First-principles data

Q: What does r2SCAN ΔSCF on r2SCAN+rVV10 geometries give for a surface O atom (bonded to H and Zn, and to In of the adsorbate; donating an H bond to O; 0.5 Å above the adsorbate-free surface's top heavy atom) beside the adsorbed product of the step O-H* + InEt3 → O-InEt2* + C2H6 on hydroxylated wurtzite ZnO(0001) (5.6 bridging OH/nm²) (coverage 0.92 per nm²) (remark: its lab check passed, but had no case like this; the slab has an unscreened polarization field; the product may have lower forms)?
A: The final-state relaxation term in BE(O 1s) − BE(substrate O 1s) is 0.95 eV.